DFT results

Within HSE, interstitial Al in wurtzite AlN (P63mc) (charge 0, spin 1/2, about Cs symmetry, nucleus: Al with 3 N at 1.89 to 1.94 Å and 1 Al at 2.30 Å, with the most spin) (remark: the isotropic part lacks core polarization) is found to have a principal ²⁷Al hyperfine value (smallest in size) of 137 MHz, a principal ²⁷Al hyperfine value (middle in size) of 144 MHz and a principal ²⁷Al hyperfine value (largest in size) of 185 MHz.
The complex formed by a vacant Al site and a vacant O site (Va_Al–Va_O) in θ-aluminum(III) oxide (No. 12) (charge 0, spin 1/2, on the Al site with 4 O at a mean 1.77 Å and the O site with 3 Al at a mean 1.83 Å, about Cs symmetry, nucleus: Al with 4 O at 1.75 to 1.81 Å, 3.13 Å from the atom with the most spin, mean of 2 alike) was studied in HSE (remark: the isotropic part lacks core polarization), where its principal ²⁷Al hyperfine value (smallest in size) equals 0.11 MHz, its principal ²⁷Al hyperfine value (middle in size) equals -1.60 MHz and its principal ²⁷Al hyperfine value (largest in size) equals -1.65 MHz.